Simulation summary

Lu3S4 [C2/m, no. 12] by DFT-r2SCAN => density 6.918 g/cm³, mean distance to the nearest neighbour 2.648 Å, lattice constant a 12.61 Å, lattice constant b 3.816 Å, lattice constant c 6.649 Å, β of the conventional cell 101.4 °
ordered TiAgCuIn0.5Al0.5 [P-4m2, no. 115] by DFT-r2SCAN => density 7.661 g/cm³, mean distance to the nearest neighbour 2.703 Å, lattice constant a 4.440 Å, lattice constant c 6.381 Å, mean distance from the Ag site to its 13 nearest neighbours 2.879 Å
MgK2GeCl6 [R-3, no. 148] by DFT-HSE06 => density 2.440 g/cm³, mean distance to the nearest neighbour 2.658 Å, lattice constant a 7.244 Å, lattice constant c 17.43 Å, mean distance from the Mg site to its 3 nearest neighbours 2.516 Å
SrZrRhAl [F-43m] by DFT-r2SCAN => density 6.497 g/cm³, mean distance to the nearest neighbour 2.948 Å, lattice constant a 6.809 Å, mean distance from the Sr site to its 8 nearest neighbours 2.948 Å
RbNa2AgO2 [Pnnm] by DFT-HSE06 => density 3.910 g/cm³, mean distance to the nearest neighbour 2.265 Å, lattice constant a 5.637 Å, lattice constant b 10.24 Å, lattice constant c 3.991 Å, mean distance from the Ag site to its 2 nearest neighbours 2.022 Å
TaVNi2Al2 [P-4m2] by DFT-r2SCAN => density 7.426 g/cm³, mean distance to the nearest neighbour 2.439 Å, lattice constant a 3.996 Å, lattice constant c 5.646 Å, mean distance from the Ni site to its 8 nearest neighbours 2.447 Å
Mo4Cu3Pt [Cmm2] by DFT-r2SCAN => density 11.38 g/cm³, mean distance to the nearest neighbour 2.614 Å, lattice constant a 5.283 Å, lattice constant b 8.790 Å, lattice constant c 4.834 Å, mean distance from the Cu site to its 12 nearest neighbours 2.704 Å
Nb2AsP [Imm2] by DFT-r2SCAN => density 7.222 g/cm³, mean distance to the nearest neighbour 2.563 Å, lattice constant a 3.378 Å, lattice constant b 3.418 Å, lattice constant c 11.62 Å, mean distance from the Nb site to its 6 nearest neighbours 2.586 Å
CsRb2Ir3Te6 [Cm] by DFT-HSE06 => density 7.642 g/cm³, mean distance to the nearest neighbour 2.924 Å, lattice constant a 7.130 Å, lattice constant b 12.35 Å, lattice constant c 8.465 Å, β of the conventional cell 106.3 °
Al3BAs2P2 [Fmm2, no. 42] by DFT-HSE06 => density 3.300 g/cm³, mean distance to the nearest neighbour 2.179 Å, lattice constant a 7.553 Å, lattice constant b 7.605 Å, lattice constant c 10.64 Å, mean distance from B to its 4 nearest neighbours 2.064 Å
Mn5Pt [Cmmm] by DFT-PBEsol (remark: doubtful) => density 11.05 g/cm³, mean distance to the nearest neighbour 2.520 Å, lattice constant a 3.622 Å, lattice constant b 10.90 Å, lattice constant c 3.574 Å, mean distance from the Mn site to its first shell of neighbours 2.654 Å
La2In [I4/mmm, no. 139] by DFT-PBEsol => density 7.395 g/cm³, mean distance to the nearest neighbour 3.346 Å, lattice constant a 4.159 Å, lattice constant c 10.19 Å, mean distance from the In site to its 8 nearest neighbours 3.380 Å